Calculated properties

According to PET-MAD-S 1.6 (machine-learned potential), a neutral C monovacancy in CSi<sub>7</sub> (Amm2) (carbon-rich, 32 atoms/cell) has a ΔE<sub>f</sub> of 1.47 eV. According to PET-OMat-S (machine-learned potential), a neutral Si monovacancy in pyrite-type SiP<sub>2</sub> (Pa-3) (phosphorus-rich, 24 atoms/cell) has a ΔE<sub>f</sub> of 2.50 eV. According to GGA-PBEsol, a neutral Ge vacancy (site 2 of 2) in Ge2SiN4 (Cc) (28-atom cell, from the pure elements) (remark: doubtful: it includes the strain energy of another functional's geometry) has a ΔE<sub>f</sub> of 8.28 eV. At the PBE+D3 level, a neutral Te monovacancy (next to 2 Bi) in BiSb<sub>3</sub>Te<sub>6</sub> (Cm) (30-atom supercell, elemental reference states) (remark: doubtful: it includes the strain energy of another functional's geometry) shows a ΔE<sub>f</sub> of 1.02 eV.